Computed values

Crystal & Space group & Case & Theory & Computed band gap E$_g$ [eV] \\
\hline
HfMg$_2$SiO$_6$ & R3, No. 146 & - & HSE03 & 6.5 \\
ordered AlP$_{0.2}$As$_{0.8}$ & Cm, No. 8 & on the lattice of Ga5PAs4 & PBE0 & 2.7 \\
InY$_2$N$_3$ & P$\bar{3}$m1, No. 164 & at 10 GPa & HSE06+D3(BJ)-ATM & 2.3 \\
In4AlGaSe3S3 & #8 & biaxial ε∥ = -2%, (001) plane & HSE06@PBE & 2.2 \\